{"compound": "Co3Ag2Cu2", "space_group": "Cm", "method": "GGA-PBEsol", "shortest distance from Cu to its first shell of neighbours [Å]": 2.463, "longest distance from Cu to its first shell of neighbours [Å]": 3.136}
{"compound": "CuNbO3", "space_group": "#12", "method": "r²SCAN", "shortest distance from Cu to its first shell of neighbours [Å]": 1.799, "longest distance from Cu to its first shell of neighbours [Å]": 1.869}